Computed values

Crystal, Space group, Case, Functional, Remark, Result
3C-SiC, F-43m, "P at an interstitial site, 1×10²⁰ cm⁻³ of defects in the +5 charge state, neglecting phonon-carrier scattering", r2SCAN + T-matrix and Boltzmann transport, this method missed its lab check on dopants that give free carriers; the defect's scattering is probably a little low, mean phonon-defect scattering rate from the force-constant change alone (2 THz) 0.13 ns⁻¹; mean phonon-defect scattering rate from the force-constant change alone (3 THz) 0.78 ns⁻¹; mean phonon-defect scattering rate from the force-constant change alone (4 THz) 2.9 ns⁻¹; mean phonon-defect scattering rate from the force-constant change alone (6 THz) 24 ns⁻¹; mean phonon-defect scattering rate from the force-constant change alone (8 THz) 170 ns⁻¹; mean phonon-defect scattering rate from the force-constant change alone (12 THz) 240 ns⁻¹
clean (110) surface of tungsten, -, "reaction HfCp2Cl2 → Hf(C5H5)2Cl* + Cl* (HfCp2Cl2 = dichlorobis(cyclopentadienyl)hafnium) at a full inhibitor layer of acetylacetone (enol) (bound by Hacac → C5H7O2* + ½ H2; 2.7 per nm²), supercell area 1.48 nm², p_gas = 10 Pa", transition-state theory on rev-vdW-DF2//r2SCAN+rVV10, "not checked against measurements; a product has no bond to the surface, and might desorb; other bonds change too; the inhibitors move aside, over an unknown barrier; the product can fall back, so it assumes a further step that takes 1 s; with estimated vibrations", "log10 of the net rate per site in s⁻¹, ignoring competing reactions (150 °C) -16.3; log10 of the net rate per site in s⁻¹, ignoring competing reactions (250 °C) -16.0; log10 of the net rate per site in s⁻¹, ignoring competing reactions (350 °C) -15.8"
a-Si3N4 surface bearing 4.3 NH2 groups and 4.3 NH groups per nm², -, "HfCl4 adsorbed on a full inhibitor layer of 2,2,6,6-tetramethyl-3,5-heptanedione (enol) (bound by Hthd + NH2* → C11H19O2* + NH3; 1.7 per nm²), less one molecule per cell,, lateral cell area: 1.16 nm²", transition-state theory on ωB97M-V//r2SCAN+rVV10, not checked against measurements; one patch of a glass that a learned potential made; the reference layer relaxed to a lower form; the slab has a lower form; with estimated vibrations, Arrhenius activation energy of molecular desorption (250 °C) 2.24 eV; log10 of the rate constant of molecular desorption in s⁻¹ (150 °C) -8.7; log10 of the rate constant of molecular desorption in s⁻¹ (250 °C) -3.6; log10 of the rate constant of molecular desorption in s⁻¹ (350 °C) -0.1
clean RuAl(110), -, "surface Ru atom (bonded to 6 Al and 4 Ru, and to O of the adsorbate; level with the adsorbate-free surface's top heavy atom) beside intact adsorbed Ti(OMe)4, areal coverage of 1.00 per square nanometer", RPBE ΔSCF on r2SCAN+rVV10 geometries, "its lab check passed, but had no case like this; its calibration, in a metal, may not carry over", "core-level Ru 3d5/2 binding energy (from the Fermi level, calibrated to one measured line) 278.87 eV"
gaseous AsHMe, -, name: hydrido(methyl)arsenic, B2GP-PLYP-D3(BJ)//ωB97X-D3(BJ), -, adiabatic ionization energy 8.48 eV
monoclinic HfO2, -, "complex of N at an interstitial site and a Sn substitutional on Hf, charge +3, atom: O with 1 N at 1.43 Å and 3 Hf at 2.31 to 2.36 Å, 1.4 Å from the defect", HSE06 ΔSCF on r2SCAN geometries, such values missed their lab check, core-level O 1s binding-energy shift (relative to the same site in the perfect crystal) 2.90 eV; core-level O 1s binding-energy shift (relative to the mean over O's sites in the perfect crystal) 3.16 eV
an isolated pair of neutral Au atoms, -, "lowest electronic state found, head-on collision, by centre-of-mass energy", scalar-relativistic ωB97M-V, not checked against measurements, distance of closest approach (at 1000 eV) 0.792 Å; distance of closest approach (at 3000 eV) 0.596 Å
aqueous SO4²⁻ ion, -, "singlet; ligand, in any protonation state: sulfate", ωB97M-V/SMD//B3LYP-D4 with no outer waters, -, intrinsic atomic orbital charge on the most negative donor atom -1.14 e